Simulation summary

## In on Ta's site in amorphous TaB2, mean over sites
PBEsol on r2SCAN geometries results
remark: not checked against measurements; a learned potential made the glass; some hops end in hardly any well; only 2 sites gave a value; sites were chosen for an easy hop of the host's atom
barrier to jump into a neighbouring Ta vacancy: 0.69 eV
vacancy-hop activation energy relative to Ta self-diffusion (migration barrier difference minus binding energy): -2.03 eV

## In substituted at the Ta position in non-crystalline TaC, average over sites
RPBE on r2SCAN geometries results
remark: not checked against measurements; a learned potential made the glass; other atoms move most in some hops; some hops don't start from their lowest state; only 2 sites gave a value; sites were chosen for an easy hop of the host's atom
barrier to jump into a neighbouring Ta vacancy: 0.43 eV

## P substituted at the Ta position in non-crystalline Cu50Ta50, average over sites
PBEsol on r2SCAN geometries results
remark: not checked against measurements; a learned potential made the glass; only 1 site gave a value; sites were chosen for an easy hop of the host's atom
barrier to jump into a neighbouring Ta vacancy: 1.06 eV